DFT results

glassy InGaZnO4, Ga atom (bonded to 4 O; 3.00 Å from the defect) at an O vacancy holding one H (charge +1; as H on metal; the missing O was bonded to 2 In, 1 Ga and 1 Zn; nearest metals In at 2.0 Å, Zn at 2.1 Å, Ga at 2.2 Å, In at 2.8 Å and Zn at 3.2 Å) by DFT (r2SCAN) (remark: not checked against measurements; a learned potential made the glass; without the cell's charged background, about 0.2 eV higher per unit of positive charge; with the core hole its sign may differ) → initial-state Ga 1s core-level binding energy shift relative to the Ga average in the defect-free film 0.04 eV, Ga 1s binding energy shift without final-state effects, relative to the same atom in the absence of the defect 0.10 eV